{"formula": "Ge1 Ru5 Si2 Y2", "sg": "P4/mbm", "xc": "r2SCAN", "interband ε2 (3 eV)": 18, "interband ε2 (5 eV)": 12}
{"formula": "Al4 Ni1 Ru3", "sg": "Pmmm", "xc": "r2SCAN", "interband ε2 (0.5 eV)": 55, "interband ε2 (0.75 eV)": 36, "interband ε2 (1 eV)": 16, "interband ε2 (1.25 eV)": 10, "interband ε2 (1.5 eV)": 10, "interband ε2 (2 eV)": 12}
{"formula": "In3 Pd3 Sr1", "sg": "P6₃/m", "xc": "r2SCAN", "interband ε2 (3 eV)": 7.5, "interband ε2 (5 eV)": 4.4}
{"formula": "Sc4RuCu2", "sg": "R-3m", "xc": "r2SCAN", "interband ε2 (0.5 eV)": 60, "interband ε2 (0.75 eV)": 49, "interband ε2 (1 eV)": 35, "interband ε2 (1.25 eV)": 18, "interband ε2 (1.5 eV)": 13, "interband ε2 (2 eV)": 14}